DFT results

Q: What does r²SCAN+rVV10 give for BMe3 adsorbed on hydroxylated monoclinic HfO2(-111), with 2.3 terminal OH and 2.3 bridging OH per nm² (not dissociated, surface concentration 0.76E14 cm-2) (remark: not checked against measurements)?
A: The adsorption energy (negative if bound) is -0.94 eV.

Task: estimate the rev-vdW-DF2 result for MoCl3_ads on molybdenum (110) (remark: this method missed its lab check; some starts fell apart, so it may be short-lived).
Answer: adsorption energy E_ads (negative = bound) -4.92 eV and E_form (ref. Mo(s), HCl(g), H2(g)) -3.84 eV

Task: estimate the HSE06-D3//r²SCAN+rVV10 result for atomic N adsorbed on Si(111), with one H on each top Si atom (coverage 0.87 per nm²) (remark: not checked against measurements; at best metastable, as a reacted form is lower in r2SCAN+rVV10; a bond of the surface opens).
Answer: adsorption energy (negative if bound) -3.95 eV and adsorption energy with respect to 1/2 N2(g) 0.96 eV

Task: estimate the ωB97M-V//r²SCAN+rVV10 result for V(NEtMe)4 adsorbed on hydroxylated α-Al2O3(0001), with 15.3 bridging OH per nm² (coverage 0.73 per nm², intact) (remark: not checked against measurements).
Answer: adsorption energy (negative if bound) -1.07 eV

Task: estimate the HSE06-D3//r²SCAN+rVV10 result for SiH2(NEt2)2 adsorbed on α-cristobalite SiO2(101) with 4.9 Si-CH3 per nm² (coverage 0.61 per nm², intact) (remark: not checked against measurements).
Answer: adsorption energy (negative if bound) -0.65 eV

Q: What does RPBE//rev-vdW-DF2 give for incoming Cl atom adsorbed on Rh(111) with 6.0 I per nm² already on the surface (periodic surface cell of 1.01 square nanometres) (remark: the same calculation in rev-vdW-DF2 missed its lab check on clean surfaces)?
A: The adsorption energy E_ads (negative = bound) is -2.28 eV and the change in E_ads with respect to the pristine surface (positive = less strongly bound) is 0.68 eV.

Task: estimate the rev-vdW-DF2 result for atomic Cl adsorbed on Al-terminated θ-CuAl2(001) precovered with 8.2 Cl per nm² (1.46 nm² cell) (remark: this method missed its lab check on clean surfaces; the surface itself rearranges).
Answer: adsorption energy E_ads (negative = bound) -3.32 eV and change in E_ads with respect to the pristine surface (positive = less strongly bound) 0.58 eV

Q: What does RPBE//rev-vdW-DF2 give for AlH2(Me-amd)(ads) on Ru(0001) (Me-amd: N,N'-dimethylacetamidinate) (remark: the same calculation in rev-vdW-DF2 missed its lab check; some starts fell apart, so it may be short-lived)?
A: The adsorption energy E_ads (negative = bound) is -2.63 eV and the energy of formation from Al(s), CH4(g), NH3(g) and H2(g) is 2.36 eV.